{"formula": "Na2SrCdSb2", "sg": "P-4m2", "xc": "AK13", "electron band mass [m0]": 0.25}
{"formula": "C10Cl4N4S4", "sg": "P21/c", "xc": "HSE06+D3(BJ)", "remark": "doubtful", "electron band mass [m0]": 4.20}
{"formula": "Pb5S2SeTe2", "sg": "I4mm", "case": "biaxially strained by +2% in the (110) plane", "xc": "PBEsol", "electron band mass [m0]": 0.40}
{"formula": "CuSiO3", "sg": "Pmma", "case": "biaxially strained by -0.8% in the (001) plane", "xc": "rev-vdW-DF2", "remark": "not the ground state; doubtful: the gap is so narrow that the bands may be inverted", "electron band mass [m0]": 2.27}
{"formula": "Cs4CdZnGe2", "sg": "C2/m", "xc": "PBEsol", "electron band mass [m0]": 0.39}
{"formula": "C4H3N3", "sg": "Pc", "case": "+1.5% uniaxial strain along [001]", "xc": "rVV10", "remark": "doubtful", "electron band mass [m0]": 3.15}
{"formula": "CAl4Br6O", "sg": "R3m", "xc": "rVV10", "electron band mass [m0]": 0.90}
{"formula": "Li2HfBr6", "sg": "P-31m", "xc": "vdW-DF", "remark": "doubtful", "electron band mass [m0]": 2.99}
{"formula": "anti-B-sesquioxide-type Mg3N2", "xc": "mBJ", "electron band mass [m0]": 0.26}
{"formula": "K2NaLaF6", "sg": "P4/mcc", "xc": "PBEsol", "electron band mass [m0]": 0.56}
{"formula": "WTeO6", "sg": "P2/m", "xc": "PBEsol", "electron band mass [m0]": 0.46}
{"formula": "C2H2N2Se", "sg": "Pnma", "xc": "HSE06+D3(BJ)", "electron band mass [m0]": 1.59}
{"formula": "Hf2ZrTiO8", "sg": "P-42m", "case": "biaxially strained by -1% in the (001) plane", "xc": "PBEsol", "electron band mass [m0]": 1.98}
{"formula": "wurtzite-kesterite Ag2ZnSiS4", "case": "ε = +3% along [010], all other strain components zero", "xc": "r2SCAN", "electron band mass [m0]": 0.22}
{"formula": "BeCl2", "sg": "Ibam", "case": "in the BeBr2 lattice", "xc": "r2SCAN+D3(BJ)", "electron band mass [m0]": 0.47}
{"formula": "Zn4SnTe4Se", "sg": "Cm", "xc": "GLLB-SC", "electron band mass [m0]": 0.73}
{"formula": "Y2MnS4", "sg": "Fd-3m", "case": "uniaxial [001] strain of +3%", "xc": "mBEEF", "electron band mass [m0]": 0.33}
{"formula": "MgGa2SnN4", "sg": "Pmm2", "xc": "mBJ", "electron band mass [m0]": 0.22}
{"formula": "CSe2", "sg": "P42/mnm", "xc": "HSE06+D3", "electron band mass [m0]": 1.23}
{"formula": "RbAuF6", "sg": "R-3m", "xc": "PBEsol", "remark": "doubtful", "electron band mass [m0]": 3.09}
{"formula": "cubic perovskite CsPbF3", "xc": "r2SCAN", "electron band mass [m0]": 0.43}
{"formula": "ScBiS3", "sg": "R3c", "case": "biaxially strained by -1% in the (0001) plane", "xc": "SCAN+rVV10", "electron band mass [m0]": 0.68}
{"formula": "Li5PTe", "sg": "P4/mmm", "xc": "WC", "electron band mass [m0]": 0.43}
{"formula": "LiCuZnHfS4", "sg": "P222", "case": "uniaxial [010] strain of +2%", "xc": "TPSS", "electron band mass [m0]": 0.51}